According to r2SCAN, Nb1 Pd5 Zn1 (space group P4/mmm, No. 123) has a lattice constant a of 3.981 Å and a lattice constant c of 6.910 Å. At the HSE06 level, a (11-20)-oriented surface of Cd3 Hg1 S5 Zn1 (space group R3m, No. 160) (slab thickness = 8.1 Å) shows a theoretical smallest direct gap of 2.411 eV. According to HSE06, the (11-20) surface of FrKCl2 (space group R-3m) (7.0 Å film) has an electron affinity of 1.33 eV. At the LDA level, a neutral S vacancy (site 4 of 6) in MgCd4HgS6 (space group Cm) (36-atom cell, from the pure elements) (remark: doubtful: it includes the strain energy of another functional's geometry) shows a formation energy of 2.76 eV. At the PBEsol level, Cd4HgS4Te (space group Cm) shows a formation energy of -0.50 eV per atom. According to r²SCAN+rVV10, Al2 Co1 Nb4 Ni5 (space group Amm2, No. 38) has a volume of 13.1 Å³ per atom. At the PET-OMat-S (machine-learned potential) level, beta′-Mg<sub>9</sub>Si<sub>5</sub> shows a formation energy of -0.10 eV per atom. At the r2SCAN level, the (001) surface of Sc4ZrN4 (space group I4/m) (8.9 Å film) shows a density of states within about 0.2 eV of the Fermi level of 0.347 states/eV per atom. According to MS-B86bl, Ce1 Cu2 La3 O8 (space group Amm2, No. 38) has a magnetic moment of 0.01 μB per atom. According to HSE06, a (110)-oriented surface of Ru4 Ta1 Ti3 (space group P4/mmm, No. 123) (slab thickness = 8.7 Å) has a work function of 4.63 eV. According to SOGGA, a (110)-oriented surface of Co3 Fe4 Ni2 Pt1 (space group P4mm, No. 99) (slab thickness = 8.0 Å) (remark: doubtful: it includes the strain energy of another functional's geometry) has a surface energy of 2.50 J/m². At the r2SCAN level, Hf<sub>2</sub>TlC MAX phase shows a lattice constant a of 3.329 Å and a lattice constant c of 14.74 Å. Experimentally, it has a = 3.32, c = 14.62 Å (MAX phase). According to PBEsol, a neutral Rh antisite on the Pt site (Rh<sub>Pt</sub>) in Pt1 Rh2 (space group Pnma, No. 62) (Rh-rich environment, 24 atoms per supercell) has a formation energy of -0.01 eV. At the optB88-vdW level, the (110) surface of Mg5Ni (space group P4/mmm) (6.6 Å film) shows a work function of 3.83 eV. At the MACE-MPA-0+D3(BJ) (machine-learned potential) level, neutral interstitial Te (Te<sub>i</sub>) in Ca1 Sr4 Te5 (space group I4/mmm, No. 139) (pure-element reservoirs, 30-atom supercell) shows a formation energy of 1.85 eV. According to PBEsol, La2PdRh (space group Pm) has a density of states within about 0.4 eV of the Fermi level of 0.597 states/eV per atom, a shear modulus (Hill average) of 19.43 GPa, a Young's modulus (Hill average) of 54.02 GPa, an energy of mixing from LaRh and LaPd in the Cmcm structure of -12.29 meV/atom, a Poisson's ratio (Hill average) of 0.390 and a longitudinal speed of sound in a polycrystal of 3.541 km/s. According to SevenNet-0 (machine-learned potential), Pb substituting for Ge in Cu2ZnGeTe4 (space group I-42m) (1 in 4) has a substitution energy of 0.12 eV. According to BEEF-vdW, a neutral In monovacancy (V<sub>In</sub>) (8-fold site) in Ag7 In6 (space group R-3m, No. 166) (26-atom supercell) has a density of states within about 0.4 eV of the Fermi level of 0.358 states/eV per atom. At the PET-OMat-S (machine-learned potential) level, a (010)-oriented surface of Ge4 Hf1 Sc1 (space group Amm2, No. 38) (slab thickness = 11.4 Å) shows a surface energy of 1.42 J/m². At the PBEsol level, Cd1 La1 Mg3 Sr3 (space group I4mm, No. 107) shows a formation energy of -0.12 eV per atom. At the r2SCAN level, Cu4 Mo1 Ni3 (space group Pmm2, No. 25) shows a bulk modulus of 192 GPa. At the HSE06 level, a (001)-oriented surface of orthorhombic perovskite calcium zirconate (slab thickness = 5.6 Å) shows a theoretical band gap of 4.73 eV. According to vdW-DF-C09, LuGaB2O5N (space group P1) (far pair) (remark: doubtful: it includes the strain energy of another functional's geometry) has an interaction energy of the pair (negative for attraction) of -0.022 eV. According to PBEsol, Ba3WO6 (space group C2/m) has a hole mass (harmonic mean over directions) of 1.786 m_e, a shear modulus (Hill average) of 23.75 GPa, a Young's modulus (Hill average) of 66.03 GPa, a Poisson's ratio (Hill average) of 0.390 and a longitudinal speed of sound in a polycrystal of 4.361 km/s. According to SevenNet-0 (machine-learned potential), a (100)-oriented surface of Sb1 Y2 (space group I4/mmm, No. 139) (slab thickness = 4.4 Å) has a surface energy of 0.67 J/m². According to LDA, a substitutional Pb impurity at the Sn site (Pb<sub>Sn</sub>) in P1 Sb1 Sn1 Zn1 (space group I2<sub>1</sub>2<sub>1</sub>2<sub>1</sub>, No. 24) (substitution level 1/8) has a theoretical gap between filled and empty levels of 0.000 eV. According to B3PW91, In2 Li1 Mg4 Na1 Se8 (space group Pm, No. 6) (remark: doubtful: it includes the strain energy of another functional's geometry) has an energy of mixing from NaMg2InSe4 and LiMg2InSe4 in the Ama2 structure of 4.142 meV/atom. According to HSE06, a substitutional Br impurity at the S site (Br<sub>S</sub>) (5-fold site) in Mn2 S4 Sn1 (space group Cmmm, No. 65) (substitution level 1/16) (remark: doubtful: it includes the strain energy of another functional's geometry) has a substitution energy of 0.58 eV. At the r2SCAN level, a substitutional Sn impurity at the As site (Sn<sub>As</sub>) (site 1 of 2) in As3 Ga5 In1 P3 (space group Pmm2, No. 25) (substitution level 1/6) shows a substitution energy of 1.85 eV. At the PBEsol level, a neutral Al-on-Co antisite in Co2AlGe (space group P4/mmm) (32-atom cell, from the pure elements) shows a formation energy of 2.02 eV. According to PBEsol, a neutral Ni vacancy (next to 2 Fe, 2 Mn, 4 Ni and 4 Pd) in Mn2FePd3Ni6 (space group Amm2) (24-atom cell) has a density of states within about 0.4 eV of the Fermi level of 0.968 states/eV per atom, a spin polarisation near the Fermi level of -9.29 %, a net spin moment of the cell of 28.57 μB and a largest spin moment on one atom of 3.562 μB. According to r²SCAN+SOC, Zn substituting for Mg in BaCaMg (space group C2/m) (1 in 12) (remark: doubtful: the average over energy may be far from the value at the Fermi level itself, and can even change the other way) has a density of states within about 0.4 eV of the Fermi level of 1.160 states/eV per atom.